First-principles data

## a-In₂O₃, O atom (bonded to 4 In; 3.95 Å from the defect) at interstitial H (charge +1; as a hydroxyl; nearest metals In at 2.4 Å, In at 2.7 Å, In at 2.8 Å, In at 2.9 Å and In at 3.7 Å)
LAK on r2SCAN geometries results
remark: such values missed their lab check; a learned potential made the glass
¹⁷O quadrupole coupling C_Q (eQV_zz/h): 2.57 MHz

## w-aluminum nitride, defect pair of a vacancy on the nitrogen sublattice and a silicon dopant on an aluminum site, charge -3, spin 1/2, about Cs symmetry
DD-PBE0 on HSE06 geometries results
total spin population on the Al atoms: 0.26 electrons
total spin population on the N atoms: 0.34 electrons
total spin population on the Si atoms: 0.40 electrons

## N₂H₄* → NH₂NH* + H* on Ru(101̄5) with 2.4 Me-amd per nm², 1.69 nm² cell, Me-amd: N,N'-dimethylacetamidinate
r2SCAN+rVV10//rev-vdW-DF2 results
remark: not checked against measurements
reaction energy relative to isolated adsorbed species, without coadsorbate interactions: -0.48 eV

## β-gallia (space group C2/m), defect pair of a vacancy on the oxygen sublattice and a sulfur dopant on an oxygen site, charge +1, spin 1/2, on the O site with 3 Ga at a mean 1.91 Å and the O site with 3 Ga at a mean 1.91 Å, about C1 symmetry, nucleus: S with 3 Ga at 2.19 to 2.37 Å, part of the defect, 2.78 Å from the atom with the most spin
r2SCAN on HSE06 geometries results
remark: this charge is never the stable one; the isotropic part lacks core polarization
³³S hfcc a_iso: 64.1 MHz
dipolar part T of the ³³S hyperfine tensor (A∥ = A_iso + 2T): 6.20 MHz

## bare monoclinic HfO2(001), C atom (in C2H5; bonded to 3 H and C) of reacted AlEt3 (split into C4H10Al (on Hf and O) and C2H5 (on Hf)), coverage 0.95 per nm²
PBEsol ΔSCF on r2SCAN+rVV10 geometries results
remark: not checked against measurements; the surface is metastable, as it has a lower form; other products may be lower
C 1s core-level shift with respect to C bound to 3 H and one C in gas-phase triethylaluminum: -0.78 eV

## zinc-blende GaSb (space group F-43m), Si on Sb's site, charge -1, Td symmetry
RPBE at r2SCAN's lattice results
mean bond length d_Si–Ga from the defect Si to its 4 nearest Ga atoms (64-atom host supercell, 1×1×1 k-mesh): 2.425 Å

## low quartz (silicon dioxide), defect pair of a carbon dopant on an oxygen site and an arsenic dopant on a silicon site, net spin 1 μB at charge 0 and 0 μB at charge -1
HISS results
remark: it has rearranged away from the named sites; such values missed their lab check
E(q = 0, Req of q = -1) − E(q = 0, Req of q = 0): 1.27 eV
Huang-Rhys parameter for charge state 0, from the relaxed geometry of charge state -1: 30
effective phonon energy at charge 0, 0/-1 configuration coordinate: 34 meV
E(q = -1, Req of q = 0) − E(q = -1, Req of q = -1): 1.27 eV
Huang-Rhys parameter for charge state -1, from the relaxed geometry of charge state 0: 28
effective phonon energy at charge -1, 0/-1 configuration coordinate: 37 meV

## amorphous carbon hydrogenated to 36 at.% H (model composition C₉₆H₅₄), reaction C=C + HBr → C(Br)-CH of one molecule with one C=C bond, at one 1.32 Å bond picked as typical, with the attacked C bonded to 3 C, and the double bond's other C to 3 C at angles of 116° and 126° to the bond
r2SCAN+rVV10 results
remark: the glass is a bond-switching model; rough, as the saddle's unstable mode wasn't resolved
ΔZPE‡ relative to the separated gas molecule and glass host: 0.18 eV

## formation of TiSi₂(s), 6 HCl(g) and 4 HI(g) from TiI₄(g), Si₂Cl₆(g) and 5 H₂(g)
ωB97M-V with measured sublimation enthalpies and rev-vdW-DF2's formation energy of the solid results
remark: this method missed its lab check
enthalpy of reaction at 298 K: 5.73 eV

## baddeleyite (zirconium oxide), defect pair of a strontium dopant on a zirconium site and a carbon dopant on an oxygen site, charge -1, spin 1/2, on the O site with 3 Zr at a mean 2.09 Å, about C1 symmetry, nucleus: C with 1 O at 1.44 Å and 2 Zr at 2.16 to 2.27 Å, part of the defect and with the most spin
HSE06 results
A(¹³C) principal value (smallest in magnitude): 6.44 MHz
middle principal component of the carbon-13 HFC tensor (ordered by magnitude): 14.1 MHz
principal ¹³C hyperfine coupling constant of largest magnitude: 195 MHz
core contribution to A_iso(¹³C): -70.6 MHz

## amorphous In-Ga-Zn oxide (In:Ga:Zn = 1:2:1), O atom (bonded to 2 Ga and 2 Zn; 3.23 Å from the defect) at an O vacancy holding one H (charge -1; as H on metal; the missing O was bonded to 2 Ga and 1 Zn; nearest metals Ga at 1.4 Å, Ga at 2.1 Å, Zn at 2.6 Å, Ga at 2.9 Å and Ga at 3.1 Å)
r2SCAN results
remark: not checked against measurements; a learned potential made the glass; it may ionize in a larger cell; metals trap two of the electrons, and in HSE06 such forms are almost never as stable as charge +1; without the cell's charged background, about 0.2 eV higher per unit of positive charge; with the core hole its sign may differ
ΔEB(O 1s, initial state) with respect to the pristine-film O average: -0.14 eV
initial-state ΔBE(O 1s) vs. the same atom without the defect: -0.29 eV

## Zr₂Al₂O₇ (amorphous), reaction Al-O + H2 → Al-H + H-O of one molecule with one Al-O bond, at one 1.81 Å bond picked for a low transition state, with the attacked Al bonded to 5 O, and the leaving O to 1 Al and 2 Zr at angles of 101° and 125° to the bond
r2SCAN on r2SCAN+rVV10 geometries results
remark: not checked against measurements; a learned potential made the glass; the search is unsure in glasses with a metal
insertion energy of the intact molecule from the gas phase to a site beside the bond in the empty glass: 0.70 eV